Computed values

4H-carborundum, Cu dopant on a C site (Cu_C), 4H polytype, C k site, charge state +3, Cu relaxed off-site, free-carrier scattering neglected, defect concentration 1×10²⁰ cm⁻³, directionally averaged
functional: PBEsol (partly with r2SCAN force constants) + T-matrix and Boltzmann transport
remark: the same calculation in r2SCAN missed its lab check on dopants that give free carriers; the defect's scattering is probably a little low; may not be converged in the phonon mesh; from a small supercell, whose images affect the defect strongly
κ_L (300 K, defect IFC perturbation only): 162 W m⁻¹ K⁻¹